Simulation summary

formula	symmetry	system	method	elastic stiffness constant C44 [GPa]	Poisson's ratio νH in the Hill approximation	polycrystalline longitudinal elastic wave velocity vl [km s⁻¹]	polycrystalline transverse sound velocity [km s⁻¹]	Debye temperature ΘD from the average sound velocity [K]
RbKPb2Sb2	P3m1	-	PET-MAD-S 1.6 (machine-learned potential)	15.02	0.244	2.592	1.509	146.5
Ti4ZrFe5	P4/mmm	at 6 GPa	PET-OMat-S (machine-learned potential)	72.59	0.312	6.642	3.470	491.0